Calculated properties

PBE0-1/3+SOC run on C4H11NO2Te [Pmn2_1, orthorhombic] finished: calculated band gap = 5.52 eV
r2SCAN run on AuSbTe2 [Cmmm] finished: calculated band gap = 0.00 eV
HSE06 run on SrCaMg4O6 [C2/m], +0.5% biaxial strain in the (001) plane finished: calculated band gap = 4.94 eV
rev-vdW-DF2 run on BiSb7O12 [P1] finished: calculated band gap = 2.20 eV
rVV10 run on C2H4N2Se2 [P2_1/c, monoclinic], 2 GPa finished: calculated band gap = 1.44 eV
PBE0@PBE run on SnGe3Se3Te [Pm], +2.4% biaxial strain in the (001) plane finished: calculated band gap = 1.80 eV
B3LYP run on ZnAlInO4 [R3m, rhombohedral], keeping the InGaZnO4 lattice finished: calculated band gap = 3.77 eV
r2SCAN+D3(BJ) run on Cu2TeBr6 [R-3, rhombohedral] finished: calculated band gap = 1.43 eV
r2SCAN-L run on Ga2Mn2Sc2C [C2/m, monoclinic], 20 GPa finished: calculated band gap = 0.00 eV
HSE06 run on Mg2PbSnSe2Te2 [P3m1, trigonal] finished: calculated band gap = 1.48 eV
optB88-vdW run on Si2H4O2SSe [Pc, monoclinic], 1 GPa finished: calculated band gap = 3.22 eV
HSEsol run on CuIr3Hf2Si4 [P-4m2, tetragonal] finished: calculated band gap = 0.00 eV